Simulation summary

bare Co(0001) surface, reaction MoO2Cl2 → MoO2Cl* + Cl* at a full inhibitor layer of aniline (bound by aniline → C6H6N* + ½ H2; 2.0 per nm²), less one molecule per cell,, slab cell with a surface area of 1.47 nm² by rev-vdW-DF2//r²SCAN+rVV10 (remark: not checked against measurements; from a constrained structure, not a true saddle) -> ΔETS (vs. separated reactants) -2.37 eV, activation barrier from the adsorbed state 0.29 eV
hydroxylated MgO(111), with 13.1 bridging OH per nm², band of the rock of CH3 bonded to Si (the 2nd highest in wavenumber of 3 such; 2 modes per cell) at the reacting site after the step O-H* + SiMe3(NMe2) → O-SiMe3* + HNMe2, A_cell = 0.9 nm² by DFT-PBEsol (remark: not checked against measurements; the product may have lower forms; rough, from few k-points) -> IR band intensity per simulation cell (sum over both field directions parallel to the surface) 47 km/mol
amorphous Al2O3 surface bearing 7.2 OH groups per nm², reaction O-H* + Ru(EtCp)2 → O-Ru(EtCp)* + EtCpH (Ru(EtCp)2 = bis(ethylcyclopentadienyl)ruthenium) at a full inhibitor layer of butylphosphonic acid (bound by BuPO3H2 + OH* → PC4H10O3* + H2O; 5.4 per nm²), less one molecule per cell,, slab cell with a surface area of 1.11 nm² by optB88-vdW//r²SCAN+rVV10 (remark: not checked against measurements; a structure isn't fully relaxed; from a constrained structure, not a true saddle; one patch of a glass that a learned potential made; the reference layer relaxed to a lower form; the slab has a lower form) -> ΔETS (vs. separated reactants) 5.39 eV, activation barrier from the adsorbed state 6.52 eV, ΔETS, inhibited minus uninhibited surface, each at its best site 4.85 eV
gas-phase formation of Zn(CH3)Cl and CH4 from Zn(CH3)2 and HCl by protonolysis by transition-state theory with Eckart tunneling on r²SCAN-D4//ωB97X-D3(BJ) (remark: the same calculation in ωB97M-V missed its lab check on rates) -> base-10 logarithm of the limiting high-pressure rate constant k∞ in cm³ molecule⁻¹ s⁻¹ at 100 °C -14.1, base-10 logarithm of the limiting high-pressure rate constant k∞ in cm³ molecule⁻¹ s⁻¹ at 200 °C -13.8, base-10 logarithm of the limiting high-pressure rate constant k∞ in cm³ molecule⁻¹ s⁻¹ at 300 °C -13.5, base-10 logarithm of the limiting high-pressure rate constant k∞ in cm³ molecule⁻¹ s⁻¹ at 400 °C -13.3
bond scission of adsorbed Ru(C2H4)F4 that gives RuF4* and C2H4* on the Al-terminated (100) surface of RuAl by RPBE//rev-vdW-DF2 (remark: this method puts whole depositions too far uphill) -> ΔE of reaction with adsorbates at infinite separation 0.20 eV
gaseous Ir(acac)3, name: tris(acetylacetonato)iridium by B2GP-PLYP-D3(BJ)//ωB97X-D3(BJ) (remark: not checked against measurements; the ion is at best metastable) -> adiabatic EA -0.15 eV, vertical photodetachment energy of the anion 0.14 eV
isolated neutral K–Co diatomic system, lowest state found, a positive value means Co is the positive end of the dipole by scalar-relativistic r²SCAN -> dipole at 0.5 Å internuclear separation -2.66 D, dipole at 0.6 Å internuclear separation -3.69 D, dipole at 0.7 Å internuclear separation -2.70 D, dipole at 0.8 Å internuclear separation -0.33 D, dipole at 0.9 Å internuclear separation 1.42 D, dipole at 1 Å internuclear separation 1.91 D
amorphous InGaZnO4 cooled from the melt at 270 K/ps, Zn atom (bonded to 3 O; to 4 O without the defect; 2.37 Å from the defect) at an O vacancy (charge +2; the missing O was bonded to 1 Ga and 2 Zn; nearest metals Zn at 2.2 Å, Zn at 2.4 Å, Ga at 2.5 Å, Ga at 2.7 Å and Ga at 2.7 Å) by DFT-r2SCAN (remark: such values missed their lab check; a learned potential made the glass; includes a lasting rearrangement of the glass) -> ⁶⁷Zn quadrupolar coupling constant C_Q 56.9 MHz, quadrupolar asymmetry 0.13
MgAl2O4 spinel [Fd-3m], C on O's site, with the pure elements as reservoirs by rev-vdW-DF2 with HSE06 band edges (remark: not checked against measurements) -> E_form (EF at midgap) 10.29 eV, defect charge state q (EF at midgap) 0.00 e
Ge(100)-(2×1) with H-Ge-Ge-H surface dimers (one H per dimer atom), reaction Ge-H* + GeCl4 → Ge-Cl* + GeHCl3, lateral cell area 1.28 nm², under 10 Pa of gas by transition-state theory on rev-vdW-DF2//r²SCAN+rVV10 (remark: this method missed its lab check on sticking probabilities; with estimated vibrations) -> log10 of the net rate per site in s⁻¹ at 150 °C, ignoring competing reactions -7.9, log10 of the net rate per site in s⁻¹ at 250 °C, ignoring competing reactions -6.3, log10 of the net rate per site in s⁻¹ at 350 °C, ignoring competing reactions -5.2, log10 of the net rate per site in s⁻¹ at 450 °C, ignoring competing reactions -4.4
Ca/Ti co-substituted wurtzite AlN with cation-site fractions of 8.33% Ca and 8.33% Ti, (0001) film, 0% biaxial strain, one Al40Ca4Ti4N48 SQS by DFT-r2SCAN (remark: the same calculation in r2SCAN+rVV10 missed its lab check) -> k_t² 8.1 %
the reaction Rh(cyclo[CH2CHCHCHCHCH])* → Rh* + cyclo[CH2CHCHCHCHCH]* on Rh(111) by RPBE//rev-vdW-DF2 (remark: this method puts whole depositions too far uphill) -> ΔE of reaction with adsorbates at infinite separation 0.10 eV
the reaction Al(EtCp)(CH3)* → Al(CH3)* + (EtCp)* on Al/Co-terminated CoAl(110) by rev-vdW-DF2 (remark: this method missed its lab check) -> activation energy from the adsorbed reactant 0.49 eV
CaSi [Cmcm, No. 63], stoichiometric compound by PBEsol + transition-state theory with r²SCAN vibrations (remark: the same calculation in r2SCAN missed its lab check on diffusion in compounds; a lower path may exist) -> Arrhenius activation energy of the c-axis mass-transport diffusion coefficient of Si (not the tracer coefficient) at 300 °C 2.14 eV, log10 of the mass-transport (non-tracer) diffusion coefficient of Si along the c axis in cm²/s at 100 °C -30.4, log10 of the mass-transport (non-tracer) diffusion coefficient of Si along the c axis in cm²/s at 300 °C -20.4, log10 of the mass-transport (non-tracer) diffusion coefficient of Si along the c axis in cm²/s at 400 °C -17.6
AlNi [Pm-3m, No. 221], tungsten on an aluminum site at an antiphase domain boundary lying on (110), shift vector 1/2[1-11], laterally offset from the ideal fault structure by PBEsol on r²SCAN geometries (remark: not checked against measurements) -> segregation energy at the site closest to the fault plane (negative = bound) -0.260 eV
C2H5* dissociation to C2H4* + H* at the (10-15) surface of ruthenium by harmonic transition-state theory on optB88-vdW//rev-vdW-DF2 (remark: the same calculation in rev-vdW-DF2 missed its lab check on barriers) -> lg(k_fwd/s⁻¹) at 200 °C 12.6, lg(k_fwd/s⁻¹) at 300 °C 12.7, lg(k_fwd/s⁻¹) at 400 °C 12.8, log₁₀(k_−1/s⁻¹), reverse step, per site with θ = 1 for each reacting adsorbate, T = 300 °C 7.3
amorphous HfO2 between TiN(001) electrodes with 5.2 more O per nm², N atom (bonded to 1 Si at 1.74 Å and 3 Ti at 2.03 to 2.11 Å; bonded to the added Si; in the electrode's outer plane) at Si on Ti's site (0.9 Å outside the electrode's outer plane) in a stack by PBEsol ΔSCF on r²SCAN geometries (remark: atoms' shifts narrowly missed their lab check; one small model of the interface; the stack has a lower, rebuilt form; includes a wider rearrangement of the stack; atoms move off their sites) -> N 1s BE shift vs. the same atom without the defect -0.20 eV, initial-state contribution to the N 1s core-level shift relative to the same atom without the defect -0.53 eV, final-state component of the N 1s CLS vs. the same atom in the defect-free cell 0.33 eV
pristine monoclinic HfO2(-111), reaction Hf(HCOO)2* + HCOOH(g) → Hf(HCOO)3* + H* (on O) at a top Hf atom (originally bonded to 6 O), A = 1.31 nm² per surface cell by RPBE//r²SCAN+rVV10 (remark: not checked against measurements; a state may be metastable) -> reaction energy of ligand uptake -0.65 eV
gaseous (di-sec-butylamino)silane (SiH3(NsBu2)), C atom (bonded to 3 H and C; C-C 1.52 Å; one of 2 alike), isolated molecule by r²SCAN on r²SCAN+rVV10 geometries -> ground-state partial charge on C from Bader analysis 0.00 e, C Bader charge (core-hole state, incl. hole charge) -1.13 e, CLS_max − CLS_min for C 1s over like atoms (initial state) 0.15 eV
IrO(CH2CHCHCH2)* dissociation to Ir(CH2CHCHCH2)* + O* at the (111) surface of iridium by optB88-vdW//rev-vdW-DF2 (remark: the same calculation in rev-vdW-DF2 missed its lab check) -> activation energy from the adsorbed reactant 0.45 eV
gas-phase reaction Sc(MeCp)3 → Sc(cyclo[C(CH2)CHCHCHCH])(MeCp) + cyclo[C(CH3)CHCH2CHCH] by ωB97M-V//PBE0-D3(BJ) (remark: this method missed its lab check on main-group barriers; the saddle lies below the separated products; a bond opens before this saddle, over an unknown barrier) -> transition-state enthalpy relative to reactants at 298 K, one step 191.8 kJ/mol
CuAu-ordered AlAs2Ga [P-4m2, No. 115], Ar_i, atomically ordered alloy, each species in equilibrium with its pure elemental phase by r²SCAN with HSE06 band edges (remark: a lower state may be missing; not checked against measurements) -> E_form (EF at midgap) 4.69 eV, defect charge state q (EF at midgap) 0.00 e
P42/nmc-phase Hf0.5Zr0.5O2 whose cation sites are 3.12% Mg and whose O sites are 1.56% vacant, the vacancies compensating the dopant, epitaxially strained to the (001) plane of the polar phase at +1% biaxial strain, in its own lowest-energy orientation, single Zr16Hf15MgO63 SQS by DFT-PBEsol (remark: not checked against measurements; the tetragonal cell is distorted, and is tetragonal only on average) -> mean electronic dielectric constant 5.24
single S atom on freestanding graphene with one C monovacancy by r²SCAN+rVV10 (remark: r2SCAN+rVV10 missed the one such barrier measured; only between two bound sites, not for getting free) -> permeation barrier across the sheet relative to the landing site 2.38 eV
monoclinic HfO2, space group P21/c, doped with aluminum (6.25% of cation sites) and containing 1.56% compensating oxygen vacancies, epitaxially strained to the (001) plane of the polar phase at +1% biaxial strain, in its own lowest-energy orientation, single Hf30Al2O63 SQS by DFT-PBEsol (remark: not checked against measurements) -> shortest cell edge in the pseudocubic setting 5.048 angstrom, middle pseudocubic lattice parameter 5.138 angstrom, max(apc, bpc, cpc) 5.271 angstrom
tetragonal (P42/nmc) HfO2 co-doped with La on 12.5% and Ge on 6.25% of the cation sites, with compensating vacancies on 3.12% of the O sites, fully relaxed, single Hf26La4Ge2O62 SQS by DFT-r2SCAN (remark: the same calculation in r2SCAN+rVV10 missed its lab check; the tetragonal cell is distorted, and is tetragonal only on average) -> mean static relative permittivity at constant strain 32.5, smallest eigenvalue of the static εr tensor at zero strain change 23.5, middle principal static relative permittivity at fixed strain 25.6, greatest principal value of the static relative permittivity tensor at zero strain change 48.4
amorphous HfO2 surface bearing 6.7 OH groups per nm², reaction O-H* + PCl3 → O-PCl2* + HCl, slab cell with a surface area of 1.19 nm² by r²SCAN+rVV10 (remark: one patch of a glass that a learned potential made; other bonds change too) -> P-O distance of the bond formed in the reaction, in the product geometry 1.56 angstrom
tetragonal (P42/nmc) HfO2 with Sc on 12.5% of the cation sites and compensating vacancies on 3.12% of the O sites, stress-free, one quasi-random Hf28Sc4O62 cell by DFT-HSE06 (remark: not checked against measurements; the tetragonal cell is distorted, and is tetragonal only on average) -> shortest cell edge in the pseudocubic setting 5.074 angstrom, middle pseudocubic lattice parameter 5.074 angstrom, max(apc, bpc, cpc) 5.143 angstrom
AsCNb2 MAX phase, r2SCAN lattice parameters and atomic positions by DFT-PBEsol -> ⟨vF⟩ 6.46 ×10⁵ m/s
the gas-phase ion-pair formation e⁻ + RhMeCl2 → RhCl2⁻ + CH3⁺ + e⁻ by r²SCAN-D4//ωB97X-D3(BJ) (remark: not checked against measurements; a ground state's spin is unsure) -> thermochemical threshold at 0 K 9.08 eV
As2Se3 [C2/m, No. 12], Na_i by HSE06 + a hydrogenic model with r²SCAN's band mass (remark: a lower state may be missing; this method missed its lab check) -> (1+/0) donor level above the valence band 1.02 eV, (1+/0) donor level below the conduction band 0.00 eV
bare tetragonal SrTiO3(001), TiO2-ended, surface Sr atom (bonded to 12 O; 1.8 Å below the surface's top heavy atom; one of 8 alike) by r²SCAN+rVV10 (remark: the real surface's full reconstruction is left out) -> shortest Sr–O bond length 2.63 angstrom, maximum Sr–O bond length 2.96 angstrom